First-principles data

(11-20)-oriented SnGeSTe surface in R3m, film thickness 6.2 Å by DFT-PBEsol => average nearest-neighbour interatomic distance 2.566 Å, film thickness (nucleus to nucleus) 4.264 Å, smallest interatomic separation 2.444 Å
(10-10)-oriented ZrTiN2 surface in R-3m, film thickness 5.3 Å by DFT (LDA) => average nearest-neighbour interatomic distance 1.973 Å, film thickness (nucleus to nucleus) 4.177 Å, smallest interatomic separation 1.898 Å
(001)-oriented RuNiSi2 surface in P2_1, film thickness 13.7 Å by DFT-PBEsol => average nearest-neighbour interatomic distance 2.359 Å, film thickness (nucleus to nucleus) 12.10 Å, smallest interatomic separation 2.329 Å
Ga2AsBi in R3m, (11-20) surface, 4.2 Å film by DFT (LDA) => average nearest-neighbour interatomic distance 2.459 Å, film thickness (nucleus to nucleus) 3.043 Å, smallest interatomic separation 2.382 Å
W2MoS5Se in Cm, freestanding sheet, 1 layer thick by PBE+D3(BJ) => average nearest-neighbour interatomic distance 2.420 Å, thickness t measured between outermost atomic centres 3.311 Å, a 5.503 Å, b-axis lattice constant 9.533 Å
(010)-oriented HfTiO4 surface in Pc, film thickness 10.5 Å by DFT-PBEsol (remark: doubtful: the cells may differ in a second way, such as a distortion that only some of them made, so their differences needn't come from the stated change) => average nearest-neighbour interatomic distance 1.895 Å, smallest interatomic separation 1.824 Å
CdCrSe2 in R3m, (11-20) surface, 4.2 Å film by DFT-PBEsol => average nearest-neighbour interatomic distance 2.482 Å, film thickness (nucleus to nucleus) 2.205 Å, smallest interatomic separation 2.418 Å
(11-20)-oriented wurtzite AlP surface in P6_3mc, film thickness 13.5 Å by DFT-PBEsol => average nearest-neighbour interatomic distance 2.341 Å, film thickness (nucleus to nucleus) 11.92 Å, smallest interatomic separation 2.299 Å